formula & system & functional & remark & result \\
\hline
the reaction Si2H6* → SiH3SiH2* + H* on Ni-terminated δ-Ni2Si(100) (axes b < a < c) precovered with 5.7 Cl per nm² & 1.05 nm² cell & harmonic transition-state theory on r2SCAN+rVV10//rev-vdW-DF2 & the same calculation in rev-vdW-DF2 missed its lab check on clean surfaces' barriers; the layer rearranges into a higher form than its reference, and a lower one may exist; it may split as it lands; the barrier may be too high, as the path starts above the reactants' lowest state; the saddle has no imaginary mode on a rigid slab & log₁₀ of the forward rate constant k$_{f}$ (s⁻¹) at 200 °C 8.7; log₁₀ of the forward rate constant k$_{f}$ (s⁻¹) at 300 °C 9.3; log₁₀ of the forward rate constant k$_{f}$ (s⁻¹) at 400 °C 9.6 \\
NH$_{3}$* → NH$_{2}$* + H* on Mo(321) precovered with 3.0 (CH$_{3}$)$_{3}$CN/nm² & supercell area of 1.67 nm² & harmonic transition-state theory on optB88-vdW//rev-vdW-DF2 & the same calculation in rev-vdW-DF2 missed its lab check on clean surfaces' barriers; the layer rearranges into a lower form than its reference; the layer has a lower arrangement that the search missed; counts from the reactant's rearranged layer; the top may be too high, as its layer is in a higher form than the reactant's; the search may have missed a lower arrangement of the layer & log₁₀ of the forward rate constant k$_{f}$ (s⁻¹) at 200 °C 5.9; log₁₀ of the forward rate constant k$_{f}$ (s⁻¹) at 300 °C 7.1; log₁₀ of the forward rate constant k$_{f}$ (s⁻¹) at 400 °C 7.9 \\
BH$_{2}$OC(CH$_{3}$)(CHC(CH$_{3}$)(O))* → BHOC(CH$_{3}$)(CHC(CH$_{3}$)(O))* + H* on Rh(211) & - & harmonic transition-state theory on RPBE//rev-vdW-DF2 & a lower, chelated state may have been missed & log₁₀ of the forward rate constant k$_{f}$ (s⁻¹) at 200 °C 10.7; log₁₀ of the forward rate constant k$_{f}$ (s⁻¹) at 300 °C 11.1; log₁₀ of the forward rate constant k$_{f}$ (s⁻¹) at 400 °C 11.4 \\
elementary step *PtF → *Pt + *F on Pt(111) & - & harmonic transition-state theory on r2SCAN+rVV10//rev-vdW-DF2 & the same calculation in rev-vdW-DF2 missed its lab check on barriers & log₁₀ of the forward rate constant k$_{f}$ (s⁻¹) at 200 °C 2.2; log₁₀ of the forward rate constant k$_{f}$ (s⁻¹) at 300 °C 4.0; log₁₀ of the forward rate constant k$_{f}$ (s⁻¹) at 400 °C 5.2; log10 of the reverse reaction rate per site in s⁻¹ at unit coverages and 300 °C 11.4 \\
surface reaction HCl(a) → Cl(a) + H(a) over Si-terminated IrSi(011) (cell axes b < a < c) precovered by P at 10.2 per nm² & supercell area of 1.57 nm² & harmonic transition-state theory on r2SCAN+rVV10//rev-vdW-DF2 & the same calculation in rev-vdW-DF2 missed its lab check on clean surfaces' barriers; the surface itself rearranges & log₁₀ of the forward rate constant k$_{f}$ (s⁻¹) at 200 °C 6.5; log₁₀ of the forward rate constant k$_{f}$ (s⁻¹) at 300 °C 7.5; log₁₀ of the forward rate constant k$_{f}$ (s⁻¹) at 400 °C 8.2; reactive sticking coefficient at 300 °C (log10) -4.6 \\
the reaction Ru(Me-amd)2(CO)2* → Ru(Me-amd)2(CO)* + CO* on Ru(10-15) precovered with 5.9 O per nm² & 1.69 nm² cell, Me-amd: N,N'-dimethylacetamidinate & harmonic transition-state theory on rev-vdW-DF2 & this method missed its lab check on clean surfaces' barriers; the layer rearranges into a higher form than its reference, and a lower one may exist; the search may have missed a lower arrangement of the layer; only an estimate, as no saddle converged; may be too fast, as any rise to the separated fragments isn't counted & log₁₀ of the forward rate constant k$_{f}$ (s⁻¹) at 200 °C 6.5; log₁₀ of the forward rate constant k$_{f}$ (s⁻¹) at 300 °C 7.7; log₁₀ of the forward rate constant k$_{f}$ (s⁻¹) at 400 °C 8.5; common logarithm of the reaction probability per surface collision from the gas phase at 300 °C, layer blocking not included 0.0 \\
the reaction NiCl* + H* → Ni* + HCl* on Ni/Si-terminated NiSi(010) (axes b < a < c) & - & harmonic transition-state theory on optB88-vdW//rev-vdW-DF2 & the same calculation in rev-vdW-DF2 missed its lab check on barriers; the surface itself rearranges & 200 °C forward rate constant per site at unit coverages, log10(k/s⁻¹) -2.7; 300 °C forward rate constant per site at unit coverages, log10(k/s⁻¹) 0.2; 400 °C forward rate constant per site at unit coverages, log10(k/s⁻¹) 2.2; log10 of the reverse reaction rate per site in s⁻¹ at unit coverages and 300 °C 11.0 \\
reaction Cu(P(CH3)3)(Cp)* → Cu(cyclo[CCHCHCHCH])(P(CH3)3)* + H* on Cu(111) & - & harmonic transition-state theory on r2SCAN+rVV10//rev-vdW-DF2 & the same calculation in rev-vdW-DF2 missed its lab check on barriers & log₁₀ of the forward rate constant k$_{f}$ (s⁻¹) at 200 °C 0.2; log₁₀ of the forward rate constant k$_{f}$ (s⁻¹) at 300 °C 2.4; log₁₀ of the forward rate constant k$_{f}$ (s⁻¹) at 400 °C 3.9; reactive sticking coefficient at 300 °C (log10) 0.0 \\
the reaction Si2H6* → SiH3SiH2* + H* on Si-terminated TaSi2(10-12) precovered with 7.9 CH3 per nm² & 1.53 nm² cell & harmonic transition-state theory on rev-vdW-DF2 & this method missed its lab check on clean surfaces' barriers; the surface itself rearranges; an adsorbed state may be short-lived; it may split as it lands; the layer has a lower arrangement that the search missed; the layer rearranges into a higher form than its reference, and a lower one may exist; the barrier may be too low, as DFT didn't follow the whole path & log₁₀ of the forward rate constant k$_{f}$ (s⁻¹) at 200 °C 9.6; log₁₀ of the forward rate constant k$_{f}$ (s⁻¹) at 300 °C 9.7; log₁₀ of the forward rate constant k$_{f}$ (s⁻¹) at 400 °C 9.8 \\
cyclo[CCCH$_{2}$CH$_{2}$CCCH$_{2}$CH$_{2}$](ads) + O(ads) → cyclo[CCCH$_{2}$CH$_{2}$CCCH$_{2}$CH](ads) + OH(ads) on Ir(100) & - & harmonic transition-state theory on optB88-vdW//rev-vdW-DF2 & the same calculation in rev-vdW-DF2 missed its lab check on barriers & 200 °C forward rate constant per site at unit coverages, log10(k/s⁻¹) 2.9; 300 °C forward rate constant per site at unit coverages, log10(k/s⁻¹) 4.7; 400 °C forward rate constant per site at unit coverages, log10(k/s⁻¹) 5.9; log10 of the reverse reaction rate per site in s⁻¹ at unit coverages and 300 °C 3.5 \\
bond scission in adsorbed CH$_{2}$C(C)C(C)CH$_{2}$ to give 2 CH$_{2}$CC* on the Al/Ru-terminated surface of RuAl(110) & - & harmonic transition-state theory on optB88-vdW//rev-vdW-DF2 & the same calculation in rev-vdW-DF2 missed its lab check on barriers & log₁₀ of the forward rate constant k$_{f}$ (s⁻¹) at 200 °C 4.3; log₁₀ of the forward rate constant k$_{f}$ (s⁻¹) at 300 °C 6.0; log₁₀ of the forward rate constant k$_{f}$ (s⁻¹) at 400 °C 7.2; log10 of the reverse reaction rate per site in s⁻¹ at unit coverages and 300 °C 8.3 \\
splitting of Hf(HBr)(NH$_{2}$)Br$_{2}$* into Hf(NH$_{2}$)Br$_{2}$* + HBr* on the mixed hafnium/nitrogen-terminated HfN(100) surface & - & harmonic transition-state theory on optB88-vdW//rev-vdW-DF2 & the same calculation in rev-vdW-DF2 missed its lab check on barriers; a structure isn't fully relaxed; a bond is so stretched that an adsorbate may be little more than its pieces; freeing the products takes more than this barrier; the barrier may be far too high, as the path may not begin at the reactant's lowest pose; only an estimate, as no saddle converged; a reactant or product has no intact minimum & log₁₀ of the forward rate constant k$_{f}$ (s⁻¹) at 200 °C 7.1; log₁₀ of the forward rate constant k$_{f}$ (s⁻¹) at 300 °C 8.0; log₁₀ of the forward rate constant k$_{f}$ (s⁻¹) at 400 °C 8.6 \\
elementary step SiHBr$_{2}$* + * → SiBr$_{2}$* + H* on W(110) & - & harmonic transition-state theory on r2SCAN+rVV10//rev-vdW-DF2 & the same calculation in rev-vdW-DF2 missed its lab check on barriers; a reactant or product has no intact minimum; further bonds break past the saddle & log₁₀ of the forward rate constant k$_{f}$ (s⁻¹) at 200 °C 12.7; log₁₀ of the forward rate constant k$_{f}$ (s⁻¹) at 300 °C 12.8; log₁₀ of the forward rate constant k$_{f}$ (s⁻¹) at 400 °C 13.0 \\
Nb(CH$_{3}$)$_{3}$Cl$_{2}$* → Nb(CH$_{2}$)(CH$_{3}$)$_{2}$Cl$_{2}$* + H* on Cl-precovered, Si-terminated NbSi$_{2}$(10$\bar{1}$2) (7.8 Cl/nm²) & supercell area of 1.53 nm² & harmonic transition-state theory on r2SCAN+rVV10//rev-vdW-DF2 & the same calculation in rev-vdW-DF2 missed its lab check on clean surfaces' barriers; the surface itself rearranges; an adsorbed state may be short-lived; the layer has a lower arrangement that the search missed; the layer rearranges into a higher form than its reference, and a lower one may exist; may be too fast, as any rise to the separated fragments isn't counted & log₁₀ of the forward rate constant k$_{f}$ (s⁻¹) at 200 °C -11.2; log₁₀ of the forward rate constant k$_{f}$ (s⁻¹) at 300 °C -7.9; log₁₀ of the forward rate constant k$_{f}$ (s⁻¹) at 400 °C -5.6 \\
reaction CoCp(CO)2* → Co(CO)2* + (Cp)* on Co/Si-terminated CoSi(100) precovered with 6.4 Cl per nm² & supercell area of 1.56 nm² & harmonic transition-state theory on rev-vdW-DF2 & this method missed its lab check on clean surfaces' barriers; the surface itself rearranges; the layer rearranges into a higher form than its reference, and a lower one may exist; DFT didn't follow the whole path; may be too fast, as any rise to the separated fragments isn't counted & log₁₀ of the forward rate constant k$_{f}$ (s⁻¹) at 200 °C -3.2; log₁₀ of the forward rate constant k$_{f}$ (s⁻¹) at 300 °C -0.3; log₁₀ of the forward rate constant k$_{f}$ (s⁻¹) at 400 °C 1.7 \\
*CH$_{2}$CHN(CH$_{2}$)CH$_{2}$ → *CH$_{2}$CHNCH$_{2}$ + *CH$_{2}$ on the Al-terminated (10$\bar{1}$1) facet of Ni$_{2}$Al$_{3}$ & - & harmonic transition-state theory on RPBE//rev-vdW-DF2 & - & log₁₀ of the forward rate constant k$_{f}$ (s⁻¹) at 200 °C -1.5; log₁₀ of the forward rate constant k$_{f}$ (s⁻¹) at 300 °C 1.2; log₁₀ of the forward rate constant k$_{f}$ (s⁻¹) at 400 °C 3.1; log10 of the reverse reaction rate per site in s⁻¹ at unit coverages and 300 °C -9.5 \\
AlHI* → AlI* + H* on the Al-terminated NiAl(100) surface & - & harmonic transition-state theory on rev-vdW-DF2 & this method missed its lab check on barriers & log₁₀ of the forward rate constant k$_{f}$ (s⁻¹) at 200 °C 9.7; log₁₀ of the forward rate constant k$_{f}$ (s⁻¹) at 300 °C 10.3; log₁₀ of the forward rate constant k$_{f}$ (s⁻¹) at 400 °C 10.8; log10 of the reverse reaction rate per site in s⁻¹ at unit coverages and 300 °C 7.5 \\
the reaction AlH(CH3)2* → Al(CH3)2* + H* on Al/Cu-terminated η2-CuAl(001) (axes b < c < a) & - & harmonic transition-state theory on rev-vdW-DF2 & this method missed its lab check on barriers & log₁₀ of the forward rate constant k$_{f}$ (s⁻¹) at 200 °C 6.6; log₁₀ of the forward rate constant k$_{f}$ (s⁻¹) at 300 °C 7.8; log₁₀ of the forward rate constant k$_{f}$ (s⁻¹) at 400 °C 8.6; log10 of the reverse reaction rate per site in s⁻¹ at unit coverages and 300 °C 9.3; reactive sticking coefficient at 300 °C (log10) 0.0 \\
F* + NH$_{3}$* → HF* + NH$_{2}$* on Si-terminated Mo$_{5}$Si$_{3}$(110) & - & harmonic transition-state theory on rev-vdW-DF2 & this method missed its lab check on barriers; a lower minimum lies just before the saddle & 200 °C forward rate constant per site at unit coverages, log10(k/s⁻¹) 1.1; 300 °C forward rate constant per site at unit coverages, log10(k/s⁻¹) 2.9; 400 °C forward rate constant per site at unit coverages, log10(k/s⁻¹) 4.3 \\
reaction Al(CH$_{3}$)$_{3}$* → Al(CH$_{3}$)$_{2}$* + CH$_{3}$* on Al/Rh-terminated RhAl(110) precovered with 3.0 PF$_{3}$ per nm² & supercell area of 1.01 nm² & harmonic transition-state theory on r2SCAN+rVV10//rev-vdW-DF2 & the same calculation in rev-vdW-DF2 missed its lab check on clean surfaces' barriers; a bond is so stretched that an adsorbate may be little more than its pieces; an adsorbed state may be short-lived & log₁₀ of the forward rate constant k$_{f}$ (s⁻¹) at 200 °C 12.5; log₁₀ of the forward rate constant k$_{f}$ (s⁻¹) at 300 °C 12.6; log₁₀ of the forward rate constant k$_{f}$ (s⁻¹) at 400 °C 12.6 \\
reaction Cu(hfac)* → Cu* + hfac* on Al/Cu-terminated θ-CuAl2(101) & hfac: hexafluoroacetylacetonate & harmonic transition-state theory on RPBE//rev-vdW-DF2 & the saddle has no imaginary mode on a rigid slab; the surface itself rearranges; the barrier may be far too high, as the path may not begin at the reactant's lowest pose & log₁₀ of the forward rate constant k$_{f}$ (s⁻¹) at 200 °C 10.0; log₁₀ of the forward rate constant k$_{f}$ (s⁻¹) at 300 °C 10.5; log₁₀ of the forward rate constant k$_{f}$ (s⁻¹) at 400 °C 10.9 \\
splitting of surface-bound Ta(CH$_{3}$O)$_{5}$(NH) into surface-bound Ta(CH$_{3}$O)$_{5}$ and NH on the nitrogen-terminated (10$\bar{1}$1) face of the epsilon phase of TaN & - & harmonic transition-state theory on r2SCAN+rVV10//rev-vdW-DF2 & the same calculation in rev-vdW-DF2 missed its lab check on barriers; a much lower path may exist & log₁₀ of the forward rate constant k$_{f}$ (s⁻¹) at 200 °C -5.2; log₁₀ of the forward rate constant k$_{f}$ (s⁻¹) at 300 °C -1.8; log₁₀ of the forward rate constant k$_{f}$ (s⁻¹) at 400 °C 0.6; log10 of the reverse reaction rate per site in s⁻¹ at unit coverages and 300 °C -11.1 \\
reaction Ti(CH3)2Cp2* + H* → Ti(CH3)2(Cp)* + CpH* on Si/Ti-terminated Ti5Si3(0001) & - & harmonic transition-state theory on rev-vdW-DF2 & this method missed its lab check on barriers; the program warned about an electronic state; a much lower path may exist; only an estimate, as no saddle converged & 200 °C forward rate constant per site at unit coverages, log10(k/s⁻¹) -7.1; 300 °C forward rate constant per site at unit coverages, log10(k/s⁻¹) -3.7; 400 °C forward rate constant per site at unit coverages, log10(k/s⁻¹) -1.2; log10 of the reverse reaction rate per site in s⁻¹ at unit coverages and 300 °C -13.8 \\
reaction of adsorbed HfI$_{4}$ with adsorbed SiH$_{3}$ to adsorbed HfI$_{3}$ and adsorbed SiH$_{3}$I on Si-terminated HfSi(210) (axes b < c < a) & - & harmonic transition-state theory on optB88-vdW//rev-vdW-DF2 & the same calculation in rev-vdW-DF2 missed its lab check on barriers & 200 °C forward rate constant per site at unit coverages, log10(k/s⁻¹) 6.4; 300 °C forward rate constant per site at unit coverages, log10(k/s⁻¹) 7.5; 400 °C forward rate constant per site at unit coverages, log10(k/s⁻¹) 8.2; log10 of the reverse reaction rate per site in s⁻¹ at unit coverages and 300 °C 9.8 \\